Calculated properties

Formula	Space group	System	Theory	Result
monoclinic Mg$_6$CdZnO$_8$	C2/m	+2.25% uniaxial strain along [100], other dimensions held	MACE-MPA-0 (machine-learned potential)	energy relative to the unstrained cell 4.571 meV/atom; uniaxial stress, positive in tension 6.300 GPa
orthorhombic MgZnGeO$_4$	I2$_1$2$_1$2$_1$	-1.2% uniaxial strain along [010]	MACE-MPA-0 (machine-learned potential)	energy relative to the unstrained cell 0.294 meV/atom; uniaxial stress, positive in tension -0.578 GPa
TiTaNbN3	Pmm2	+2% uniaxial strain along [001], other dimensions held	PET-MAD-S 1.6 (machine-learned potential)	energy relative to the unstrained cell 6.898 meV/atom; uniaxial stress, positive in tension 10.37 GPa
orthorhombic Sc$_2$InN$_3$	Immm	+4.5% shear strain between [100] and [010]	DFT-PBEsol	energy relative to the unstrained cell 11.00 meV/atom; shear stress 6.697 GPa
tetragonal In$_5$GaP$_6$	P$\bar{4}$m2	-1% uniaxial strain along [001]	DFT-PBEsol	energy relative to the unstrained cell 0.554 meV/atom; uniaxial stress, positive in tension -0.629 GPa
monoclinic In$_2$AlGaO$_6$	Cm	+1.5% biaxial strain in the (001) plane	MACE-MPA-0 (machine-learned potential)	energy relative to the unstrained cell 4.486 meV/atom; mean in-plane stress, positive in tension 3.738 GPa
tetragonal Cd$_4$HgSe$_5$	I$\bar{4}$m2	+3% biaxial strain in the (100) plane	DFT-r2SCAN	energy relative to the unstrained cell 11.92 meV/atom; mean in-plane stress, positive in tension 2.298 GPa
antiperovskite Ca$_3$SnO	-	+2.25% shear strain between [001] and [110]	DFT (LDA)	energy relative to the unstrained cell 1.900 meV/atom; shear stress 1.301 GPa